First-principles data

## Co-Pt-Au-Cu compound Co2Pt4AuCu in No. 99, (110) plane strained biaxially by +3%
DFT (PBEsol) results
density of states N(E) averaged over approximately EF ± 0.2 eV: 0.891 states/eV per atom
spin polarization around the Fermi energy: -46.43 %
max. atomic spin moment ms: 1.980 μB
mean in-plane stress σ∥ (positive = tensile): 6.172 GPa